Computed values

Compound & Case & Method & Remark & Intrinsic-atomic-orbital (IAO) charge of C (ground state) [e] \\
\hline
polar-face SiO$_2$/4H-SiC interface model 4 & C atom (bonded to 1 C at 1.65 Å and 3 Si at 1.88 to 1.95 Å; 1.2 Å from the defect's centre; 1.3 Å into the 4H-SiC from the interface at the Si face (0001) of 4H-SiC) at a regular C-C bond with added 2 H (charge +2; 0.1 Å into the 4H-SiC from the interface at the Si face (0001) of 4H-SiC) in a stack & HSE & one small model of the interface; a bond of the stack has broken; the named bond stays whole, and another breaks & -0.79 \\